Simulation summary

Q: What does transition-state theory on r2SCAN+rVV10 give for the reaction [C4H9O3P]H* + Mo(NtBu)2(NMe2)2 → [C4H9O3P]Mo(NtBu)2(NMe2)* + HNMe2 (Mo(NtBu)2(NMe2)2 = bis(tert-butylimido)bis(dimethylamido)molybdenum) at a full inhibitor layer of butylphosphonic acid (bound by BuPO3H2 + OH* → PC4H10O3* + H2O; 3.4 per nm²), less one molecule per cell, on a-SiO2 with a surface OH coverage of 4.1 per nm² (supercell area 1.45 nm², p_gas = 10 Pa) (remark: not checked against measurements; a lower path may exist; from a constrained structure, not a true saddle; one patch of a glass that a learned potential made; the slab has a lower form; the top may be a constrained point on the way into the layer; with estimated vibrations)?
A: The k_B T² d ln k/dT for the reaction from the adsorbed state at 250 °C is 0.41 eV, the log10 of the forward prefactor in s⁻¹ at 250 °C, with the adsorbed state as the initial state is 7.8, the log10[k(250 °C)/s⁻¹] for the adsorbed precursor state reacting is 3.9 and the log10 of the reactive uptake coefficient at 250 °C is -7.2.